Computed values

formula & case & functional & remark & isotropic ¹⁷O hyperfine coupling a [MHz] & axial ¹⁷O hyperfine coupling b (A∥ = a + 2b) [MHz] & quadrupole coupling eQVzz/h of ¹⁷O [MHz] & net spin on the atom (in its Voronoi cell) [electrons] \\
\hline
monoclinic hafnium oxide & $\mathrm{Ti_{Hf}}$–$\mathrm{Y_{Hf}}$ center, charge 0, spin 1/2, about C1 symmetry, nucleus: O with 1 Ti at 1.87 Å, 1 Hf at 2.13 Å and 1 Y at 2.46 Å, 2.26 Å from the atom with the most spin & DD-PBE0 on HSE06 geometries & a lower, rearranged state exists & -37.6 & -45.2 & -4.41 & 0.280 \\